First-principles data

Li4BN2(N3) (No. 123) was studied in PET-MAD, harmonic (on a structure that the potential relaxed and DFT didn't), where its lowest optical phonon at Γ (negative if imaginary) by a learned potential equals 73 cm⁻¹, its highest phonon at Γ without the LO shift by a learned potential equals 2237 cm⁻¹, its lowest phonon among the waves that double the cell (negative if imaginary) by a learned potential equals 39 cm⁻¹, its most imaginary phonon (negative, or 0 if there is none) by a learned potential equals 0 cm⁻¹, its top of the phonon spectrum by a learned potential equals 2321 cm⁻¹ and its mean phonon frequency by a learned potential equals 529 cm⁻¹.